Calculated properties

| Formula | System | Method | Remark | Result |
|---|---|---|---|---|
| clean Mo(110) surface | surface Mo atom (bonded to H and 10 Mo, and to B of the adsorbate; 0.1 Å above the adsorbate-free surface's top heavy atom; one of 2 alike) beside the adsorbed product of the step B2H6 → H* + B2H5* (B2H6 dissociates at its B-H bond), areal coverage of 0.89 per square nanometer | r²SCAN ΔSCF on r²SCAN+rVV10 geometries | its lab check passed, but had no case like this; the product may have lower forms | Mo 3d5/2 binding energy (referenced to the Fermi level, calibrated to one measured line) 227.75 eV; Mo 3d5/2 BE shift from the substrate signal -0.15 eV; initial-state Mo 3d5/2 chemical shift referenced to the substrate signal -0.06 eV; final-state relaxation term in BE(Mo 3d5/2) − BE(substrate Mo 3d5/2) -0.09 eV |
| OH/H-terminated Si(100)-(2×1) (one of each per dimer, all OH on the same side of the dimer row) | Mo atom (in C12H31MoN4; bonded to 4 N, and to O of the surface) of reacted Mo(NtBu)2(NMe2)2 (turned into C12H31MoN4 (with H from the slab, on O)), areal coverage of 0.42 per square nanometer | PBEsol ΔSCF on r²SCAN+rVV10 geometries | its lab check passed, but had no case like this; the surface is metastable, as it has a lower form; its calibration, in a metal, may not carry over; other products may be lower; less sure, as electrons probably drifted into a level that the hole pulls down; less sure for a transition metal in a compound | Mo 3d5/2 core-level binding energy (CLBE, from the surface's pre-adsorption vacuum level, aligned to one measured peak) 234.66 eV |
| Mo(110)–monoclinic HfO2(010)–Mo(110) junction with O added at an areal density of 5.6 nm⁻² | Mo atom (bonded to 1 H at 1.84 Å and 10 Mo at 2.63 to 3.17 Å; bonded to the added H; 2.0 Å into the electrode from the electrode's outer plane) at interstitial H (3.3 Å into the electrode from the electrode's outer plane) in a stack | r²SCAN ΔSCF | atoms' shifts narrowly missed their lab check; one small model of the interface | Mo 3d5/2 BE (vs. EF, calibrated to one measured line) 228.10 eV; ΔEB(Mo 3d) relative to the electrode-interior average without the defect -0.03 eV |
| MgO(111) (hydroxylated, bridging OH: 13.1 nm⁻²) | Mo atom (bonded to 2 O and 2 Cl, and to O of the surface) of intact adsorbed MoO2Cl2, areal coverage of 1.09 per square nanometer | HSE06 ΔSCF on r²SCAN+rVV10 geometries | its lab check passed, but had no case like this; its calibration, in a metal, may not carry over; a bond of the surface opens; less sure, as electrons probably drifted into a level that the hole pulls down; functionals disagree widely; less sure for a transition metal in a compound | Mo 3d5/2 core-level binding energy (CLBE, from the surface's pre-adsorption vacuum level, aligned to one measured peak) 236.07 eV |
| clean Co(0001) surface | Mo atom (in Cl2Mo; bonded to 2 Cl, and to 4 Co of the surface) of the adsorbed product of the step MoCl3* → MoCl2* + Cl* (earlier: MoCl5 dissociates at its bond to Cl, then the fragment gives Cl to the face), areal coverage of 1.19 per square nanometer | PBEsol ΔSCF on r²SCAN+rVV10 geometries | its lab check passed, but had no case like this; its calibration, in a metal, may not carry over; the product may have lower forms; about the mean of a spin-split line; less sure for a transition metal in a compound | Mo 3d5/2 binding energy (referenced to the Fermi level, calibrated to one measured line) 228.12 eV |
| (0001)-oriented wurtzite-phase ZnO, surface-hydroxylated to 5.6 bridging OH groups/nm² | Mo atom (bonded to 6 C) of intact adsorbed Mo(CO)6, areal coverage of 0.92 per square nanometer | r²SCAN ΔSCF on r²SCAN+rVV10 geometries | its lab check passed, but had no case like this; the slab has an unscreened polarization field; the slab's own field lowers the top's lines by roughly 0.2 eV against the substrate's; its calibration, in a metal, may not carry over; a bond of the surface opens; less sure for a transition metal in a compound | Mo 3d5/2 core-level binding energy (CLBE, from the surface's pre-adsorption vacuum level, aligned to one measured peak) 231.05 eV |
| α-cristobalite SiO2(101) surface with 4.9 single silanol groups per nm² | Mo atom (in a molecule with no bond to the surface; bonded to 4 N) of intact adsorbed Mo(NMe2)4, areal coverage of 0.61 per square nanometer | PBEsol ΔSCF on r²SCAN+rVV10 geometries | its lab check passed, but had no case like this; its calibration, in a metal, may not carry over; less sure for a transition metal in a compound | Mo 3d5/2 core-level binding energy (CLBE, from the surface's pre-adsorption vacuum level, aligned to one measured peak) 233.47 eV |